Simulation summary

compound & space group & case & functional & remark & result \\
\hline
β-gallium nitride & - & Sc on the Ga site, 1 in 16 & BEEF-vdW & - & substitution energy E$_{sub}$ -1.93 eV \\
LaSiZn & #109 & neutral H in an interstitial position, 30-atom cell, from the pure elements & r2SCAN+D3(BJ) & - & formation energy E$_{f}$ -0.86 eV \\
Al$_{3}$CoCu$_{2}$ & #156 & neutral C in an interstitial position, 54-atom cell, from the pure elements & AM05 & doubtful: it includes the strain energy of another functional's geometry & formation energy E$_{f}$ 1.01 eV \\
CuPt$_{2}$ & #62 & (001) surface plane, 4.1 Å film & GGA-PBEsol & - & surface energy 2.05 J/m^2 \\
Cu$_{2}$O$_{3}$Sr & #65 & Ta on the Sr site, 1 in 6 & r²SCAN & - & lattice parameter a 3.954 Å; length of lattice vector b 11.39 Å; length of lattice vector c 3.383 Å; average distance from the impurity site to the 8 nearest atoms 2.182 Å; per-atom volume change ΔV/V$_{0}$ -3.773 % \\
Ca$_{2}$GaPd$_{3}$ & #166 & Ta on the Ca site, 25% Ta & r2SCAN+SOC & - & density of states N(E) averaged over approximately E$_{F}$ ± 0.4 eV 0.595 states/eV per atom \\
CdSe$_{4}$Sn$_{3}$ & #166 & (10$\bar{1}$0) surface plane, 3.6 Å film & HSE & - & ionization potential 5.00 eV \\
Nb3WV2C6 & Pm & - & GGA-PBEsol & - & density of states N(E) averaged over approximately E$_{F}$ ± 0.4 eV 0.444 states/eV per atom \\
γ-vanadium dihydride & #225 & Sn on the vanadium site, 1 in 16 & GGA-PBEsol & doubtful: the result may have an error that comes from the set-up or the analysis & largest local magnetic moment (spin contribution) 0.235 μ_B \\
vanadium dioxide & #63 & (110) surface plane, 4.7 Å film & PBEsol+SOC & - & magnetic moment 0.33 μB/atom \\
ordered Mg$_{0.75}$Cd$_{1.25}$Si & #215 & - & SCAN & - & volume 21.2 Å^3/atom \\
CaGe$_{3}$Rh$_{6}$Sb & #187 & - & optB88-vdW & - & density of states N(E) averaged over approximately E$_{F}$ ± 0.4 eV 0.410 states/eV per atom \\
cadmium oxide & #225 & Er on the Cd site, 1 in 16 & MS0 & doubtful: it includes the strain energy of another functional's geometry & substitution energy E$_{sub}$ -6.08 eV \\
Cd$_{3}$MgO$_{8}$Sn$_{2}$ & #6 & - & TASK & doubtful & hole effective mass m$_{h}$* harmonically averaged over directions 2.435 m_e \\
Bi$_{2}$CaRh & #129 & (100) surface plane, 9.0 Å film & LDA & doubtful: it includes the strain energy of another functional's geometry & surface energy 0.76 J/m^2 \\
Li$_{3}$NpO$_{4}$ & #69 & Ag on the Li site (site 1 of 3), 1 in 12 & HISS & - & theoretical highest occupied to lowest unoccupied eigenvalue gap 4.014 eV; total magnetic moment per cell 8 μ_B; largest local magnetic moment (spin contribution) 1.753 μ_B \\
Ga$_{4}$Ir$_{2}$RuSr & #166 & Cu on the Ru site, 1 in 4 & r²SCAN & - & substitution energy E$_{sub}$ 0.48 eV \\
Mg3TiRh4 & P4/mmm & Cu substituting for Rh, 1 in 16 & r²SCAN & - & substitution energy E$_{sub}$ 0.86 eV \\
CdI2-type hafnium ditelluride & - & Sn on the Te site, 1 in 18 & rev-vdW-DF2 & - & substitution energy E$_{sub}$ 2.05 eV \\
CuInPd$_{2}$Sc$_{4}$ & #166 & neutral Sc-on-Cu antisite, 32-atom cell, from the pure elements & HSE & doubtful: it includes the strain energy of another functional's geometry & formation energy E$_{f}$ 1.80 eV \\
alpha-sodium monouranate & - & (100) surface plane, 14.2 Å film & HSE & - & electron affinity 3.10 eV \\
Al$_{5}$IrNi$_{2}$Rh$_{2}$ & #160 & (11$\bar{2}$0) surface plane, 4.2 Å film & PET-OMat-S (machine-learned potential) & - & surface energy 1.70 J/m^2 \\
strontium gallate & #40 & N on the O site (site 1 of 3), 1 in 24 & HSE & - & theoretical highest occupied to lowest unoccupied eigenvalue gap 2.611 eV; total magnetic moment per cell 1 μ_B; largest local magnetic moment (spin contribution) 0.667 μ_B \\
MoO$_{5}$P & #85 & N on the O site (1-fold site), 5% N & GGA-PBEsol & - & theoretical largest E$_{g}$ near the Fermi energy 1.784 eV; theoretical highest occupied to lowest unoccupied eigenvalue gap 0.111 eV \\
samarium orthoferrite & #62 & (100) surface plane, 10.6 Å film & GGA-PBEsol & doubtful & surface energy 1.02 J/m^2 \\
GaRhSe$_{3}$ & #11 & two-dimensional (2D) nanosheet, 3 layers & HSE06+D3 & - & theoretical minimum direct energy gap 1.733 eV \\
MoS$_{8}$Ta$_{2}$W & #187 & Sb on the S site (site 2 of 4), 12.5% Sb & OFR2 & - & density of states N(E) averaged over approximately E$_{F}$ ± 0.4 eV 0.489 states/eV per atom \\
B$_{5}$Fe$_{12}$Si & #71 & neutral Fe monovacancy (3-fold site), 36-atom cell & GGA-PBEsol & doubtful: the run may have ended in a false, metastable or unconverged electronic or spin state & density of states N(E) averaged over approximately E$_{F}$ ± 0.4 eV 1.059 states/eV per atom; spin polarization near the Fermi level -5.35 %; total magnetic moment per cell 11.4 μ_B; largest local magnetic moment (spin contribution) 1.156 μ_B \\
Cu$_{5}$Rh & #6 & - & GGA-PBEsol & - & density of states N(E) averaged over approximately E$_{F}$ ± 0.4 eV 0.579 states/eV per atom \\
Ga$_{2}$La$_{3}$Ni$_{4}$ & #12 & Al on the Ga site, 1 in 6 & r²SCAN & - & density of states N(E) averaged over approximately E$_{F}$ ± 0.4 eV 0.751 states/eV per atom \\
Cd5S2Se3 & Cm & neutral S vacancy (site 2 of 2), 30-atom cell, from the pure elements & GGA-PBEsol & - & formation energy E$_{f}$ 2.75 eV \\
Pb$_{7}$S$_{2}$Se$_{2}$Te$_{3}$ & #2 & (100) surface plane, 8.9 Å film & HSE & - & ionization potential 4.90 eV \\